DFT results

Q: What does r2SCAN0 give for rhombohedral LaSc7In8F48 (lanthanum scandium indium fluoride) (R-3)?
A: The calculated band gap Eg is 9.67 eV.

Task: estimate the DFT-r2SCAN result for K2LiAg3Sb2S8 (P-4).
Answer: shear modulus μ 12 GPa and Young modulus 32 GPa

Task: estimate the the study of a defect (r2SCAN+rVV10, along one configuration coordinate) result for As on Se's site in Be3Se2S (Cmc21).
Answer: acceptor emission bandwidth at RT 0.42 eV and defect Huang-Rhys factor S 7.7

Q: What does r2SCAN+rVV10 give for triclinic W2CuNd6O13Cl5 (P-1)?
A: The ρ_calc is 7.07 g/cm3 and the energy above the convex hull of competing phases is 44 meV/atom.

Task: estimate the r2SCAN+rVV10 result for orthorhombic Al2HgGeAs4 (Pmn2_1).
Answer: mean atomic volume 23.7 Å³/atom

Q: What does DFT-HSE06 give for L-Ta3LiO8?
A: The E_form is -2.89 eV/atom.

Task: estimate the r2SCAN+rVV10 result for tetragonal ordered Mg0.25Zn0.75Se (I-42m).
Answer: elongation of the equilibrium crystal habit 1, flatness of the equilibrium crystal shape 1.02, proportion of the equilibrium particle surface occupied by the dominant facet type 66 %, ⟨γ⟩_Wulff 0.57 J/m², 5 nm particle formation energy -0.863 eV/atom and Wadell sphericity of the Wulff polyhedron 0.91

Q: What does derived from HSE06, and from the study of doping limits (r2SCAN, against HSE06's band edges) give for Zn2AlSiPSe4 (C222)?
A: The energy difference between the n-type and p-type doping limits is 0.91 eV.

Q: What does DFT-r2SCAN give for tetragonal ReAuAlSi (rhenium gold aluminum silicide) (P4/nmm)?
A: The net spin moment is 0.00 μB per atom.

Task: estimate the r2SCAN+rVV10 result for orthorhombic ordered Ge0.875Si0.125O2 (Cmmm).
Answer: mean atomic volume 9.1 Å³/atom

Task: estimate the r2SCAN+rVV10 result for monoclinic TlNb3O8 (thallium niobium oxide) (P2_1/m).
Answer: net spin moment 0.00 μB per atom

Task: estimate the PBEsol, with faces that a learned potential relaxed and DFT didn't result for hexagonal KNiV3O9 (potassium nickel vanadium oxide) (P-6c2).
Answer: formation energy of a 5 nm nanoparticle from MLIP-relaxed slabs (no DFT relaxation) -2.070 eV/atom

Task: estimate the DFT-HSE06 result for MgZnS2 (P3m1).
Answer: calculated band gap Eg 3.27 eV

Task: estimate the DFT (LDA) result for trigonal La16Al7N12 (lanthanum aluminum nitride) (P-3m1).
Answer: shear modulus μ 40 GPa and Young modulus 104 GPa

Q: What does DFT-HSE06 give for monoclinic InPaO4 (indium protactinium oxide) (C2/c)?
A: The calculated smallest direct band-gap energy Eg,dir is 4.62 eV and the calculated Eg (with SOC) is 4.53 eV.

Task: estimate the DFT-r2SCAN result for cubic NaPd6O8 (sodium palladium oxide) (Pm-3).
Answer: net spin moment 0.00 μB per atom